Simulation summary

CsLiCdSe2 (P2/m); DFT (LDA) (remark: doubtful: it includes the strain energy of another functional's geometry); total-energy difference E − E(ordered I-4m2): 12.46 meV/atom
Na2SnH5F (I4mm); SevenNet-0 (machine-learned potential) (remark: doubtful: it relaxed to a cell whose proportions differ from the given one's by over 8%); C44: 5.88 GPa; polycrystalline Poisson's ratio ν (Hill average): 0.324; longitudinal sound velocity vl (polycrystalline): 3.744 km s⁻¹; polycrystalline transverse sound velocity: 1.911 km s⁻¹; Debye temperature (elastic): 267.1 K
NiAlAsSe (R3m); DFT-r2SCAN (remark: without LO-TO splitting); highest phonon wavenumber at q = 0 (without LO–TO splitting): 365 1/cm
Ni4Cu5Sn3 (P3m1); DFT-HSE06; heat of formation: -0.09 eV per atom
Na2CuBr4 (Cmmm); DFT-r2SCAN; heat of formation: -1.27 eV per atom
Zr6ZnBi2 (P-62m); DFT-r2SCAN; heat of formation: -0.42 eV per atom
Ba3V2O8 (R-3m), +1% biaxial strain in the (0001) plane; DFT (LDA); calculated minimum direct band gap: 3.918 eV; vs lab value: unstrained Ba3V2O8 (rhombohedral, R-3m): optical gap = 4.0 eV (fundamental absorption boundary, optical absorption)
K3AlF6 (R-3); DSH; calculated minimum direct band gap: 13.14 eV
Y2TaN3O (Immm); LAK (remark: doubtful: it includes the strain energy of another functional's geometry); heat of formation: -1.96 eV per atom
IrRhGe4 (P4/mmm); DFT-r2SCAN; heat of formation: -0.26 eV per atom
Ta5Ru (Cmmm), +1.5% shear, axes [010] and [100]; HISS+SOC; calculated electronic band gap: 0.00 eV
ErZnSn (P63/mmc); DFT-PBEsol; mass per unit volume: 8.912 g cm⁻³; average distance from each atom to its closest neighbor: 2.846 Å; lattice parameter a: 4.621 Å; cell length c: 7.081 Å; ⟨dNN⟩ (Er site, 14-fold coordination): 3.250 Å
Cr4Al3 (I4/mmm), ε_biax = -0.8% in the (001) plane; DFT-r2SCAN (remark: doubtful); net magnetic moment μ: 0.16 μ_B/atom
Pb2Zn5S7 (R3m); PET-OMAD-S (machine-learned potential); min. optical phonon freq. at Γ (imag. as negative): -50.98 1/cm
Cs2CrClBr5 (I4mm), +2.4% biaxial strain in the (001) plane; DFT-r2SCAN; lattice parameter a: 7.399 Å; cell length c: 11.11 Å; mass per unit volume: 4.109 g cm⁻³; average distance from each atom to its closest neighbor: 2.732 Å; minimum first-shell coordination distance d_min of Cr: 2.320 Å; longest Cr bond length in the first coordination shell: 2.534 Å
LiZrPdIn (P-43m); WC; DOS within ~0.4 eV of EF: 0.325 states/eV per atom